Calculated properties

A neutral lithium vacancy (V_{Li}) in IrSr3LiO6 in C2/c, No. 15 (Li-rich) was studied in r2SCAN, where its energy of formation equals 3.16 eV.
A neutral selenium vacancy (V_{Se}) in ordered Cd0.5Zn0.5Se in R3m, No. 160 (site 3a at 0 0 0.62, Se-rich) was studied in r²SCAN+rVV10, where its energy of formation equals 2.18 eV.
Within r2SCAN, a neutral Nb vacancy in Ti7NbN8 in Fm-3m (Nb-rich) is found to have an energy of formation of 1.38 eV.
Within r2SCAN, a neutral F vacancy in AgS2O6F2 in P21/c (site 4e at 0.11 0.08 0.44, F-rich) is found to have an energy of formation of 3.08 eV.